* Ba2TlBi2 (#71): a calculation of the electrons' pair interaction (RPA screening on LDA's bands, with Morel-Anderson retardation) effective Coulomb repulsion μ* at a phonon energy scale of 25 meV 0.19